Simulation summary

A (0001)-oriented surface of MgZr₇C₄Bi₂H₄ (space group R-3m) was studied in r²SCAN, where its surface energy equals 0.11 J/m2.
A (01-12)-oriented surface of MoN₂ (space group R-3m) was studied in r²SCAN+rVV10, where its surface energy equals 1.49 J/m2.
A (101)-oriented surface of Ir₂P₃Pt₄Rh₂ (space group I4₁md) was studied in r²SCAN, where its surface energy equals 1.79 J/m2.
Within r²SCAN, the (113) surface of RhIrP (space group P42/mmc) is found to have a surface energy of 2.09 J/m2.
A (100)-oriented surface of LiMo₄Na₃Se₈W₂ (space group P-1) was studied in r²SCAN, where its surface energy equals 0.43 J/m2.
A (110)-oriented surface of CaLu₂O₄ (space group P4₁22) was studied in r²SCAN, where its surface energy equals 1.04 J/m2.
The (110) surface of defect chalcopyrite CdIn2Te4 (space group I-4) was studied in r²SCAN+rVV10, where its surface energy equals 0.50 J/m2.
Within r²SCAN+rVV10, a (210)-oriented surface of CdLu₂Se₄ (space group Pnma) is found to have a surface energy of 0.78 J/m2.
A (100)-oriented surface of Hf₅N₈Th (space group P4₃32) was studied in r²SCAN, where its surface energy equals 1.42 J/m2.
A (10-1)-oriented surface of As₃SbSe₆ (space group P2₁/m) was studied in r²SCAN+rVV10, where its surface energy equals 0.28 J/m2.
Within r²SCAN, a (112)-oriented surface of Co₃NiPt₄ (space group P4mm) is found to have a surface energy of 1.87 J/m2.
The (001) surface of BaRu2P2 (space group I4/mmm) (another cut) was studied in r²SCAN, where its surface energy equals 1.04 J/m2.
Within r²SCAN, a (001)-oriented surface of Ni₂Pd₄Pt₃ (space group Cmmm) is found to have a surface energy of 2.02 J/m2.
Within r²SCAN, a (001)-oriented surface of CaO₄Sc₂ (space group Cmcm) is found to have a surface energy of 1.33 J/m2.
A (015)-oriented surface of B₄Nb₃ (space group Immm) was studied in r²SCAN, where its surface energy equals 2.93 J/m2.
A (0001)-oriented surface of 4H-InN was studied in r²SCAN+rVV10, where its surface energy equals 2.32 J/m2.